Computed values

crystal  system  method  remark  result
m-zirconium oxide  point defect N_O, oxygen site having 4 zirconium neighbours, mean distance 2.21 Å, excess of spin-up over spin-down worth 1 μB at charge 0 and 0 μB at charge -1, charge 0 relaxed to a metastable form  HSE  one charge is never the lowest (negative U); such values missed their lab check  emission width at 0 K (electron capture at charge 0) 0.57 eV
clean TiN(100)  one impact of a neutral 5 eV Cl atom, normal incidence, on a line 1.08 Å from N at the top and 1.12 Å from Ti 0.2 Å below the top, slab at 0 K, depth measured down from the highest host atom, negative above it  r2SCAN molecular dynamics  one trajectory, not a mean  kinetic energy of the slab (at 91.7 fs) 3.24 eV; kinetic energy of the slab (at 107.9 fs) 2.97 eV; kinetic energy of the slab (at 128.3 fs) 2.93 eV; kinetic energy of the slab (at 150.7 fs) 2.50 eV; kinetic energy of the slab (at 173.1 fs) 2.71 eV; kinetic energy of the slab (at 215.2 fs) 2.18 eV